Computed values

GGA-PBEsol run on rhombohedral ordered In0.5GaAl0.5O3 (space group R3), -3% uniaxial strain along [1-100] finished: cell volume per atom = 10 Å^3/atom
GGA-PBEsol run on rhombohedral RbLaAsCl (space group R3m), +1% biaxial strain in the (0001) plane, other dimensions held finished: energy relative to the unstrained structure = 1.375 meV per atom, avg. in-plane stress (+ = tension) = 0.731 GPa
PET-MAD-S 1.6 (machine-learned potential) run on orthorhombic KTlAl2Cl8 (space group Cmmm) finished: cell volume per atom = 26 Å^3/atom
LAK run on hexagonal NiAg (space group P6_3/mmc) (remark: doubtful) finished: density of electronic states g(E) within roughly 0.2 eV on either side of the Fermi level = 0.803 states/eV per atom, degree of spin polarisation around E_F = -67.17 %
GGA-PBE run on tetragonal MoFe2Al (space group I4/mmm), -1.5% biaxial strain in the (001) plane finished: net spin moment = 0.0 Bohr magnetons per atom
GGA-PBEsol run on rhombohedral ordered In1.5Ga0.5S3 (space group R3) finished: average electron effective mass = 0.07 m0
GGA-PBEsol run on WTe2, sheet finished: vacuum work function = 4.4 eV
GGA-PBE run on VNb2TaSe8 (space group Cmmm) (remark: doubtful) finished: largest local magnetic moment (spin contribution) = 1.457 Bohr magnetons
HSE run on ordered Sn0.5Ge0.5Se, two-dimensional crystal (remark: doubtful) finished: electron affinity χ = 3.5 eV
HSE run on MgScYO4 (space group Aem2), at 12 GPa finished: calculated band-gap energy = 5.4 eV
WC run on trigonal Pt2Ge3 (space group P-3m1) finished: density of electronic states g(E) within roughly 0.2 eV on either side of the Fermi level = 0.485 states/eV per atom
GGA-PBE run on rhombohedral ordered GaP0.6As0.4 (space group R3m) (remark: without LO-TO splitting) finished: highest optical phonon frequency at Γ = 361 cm-1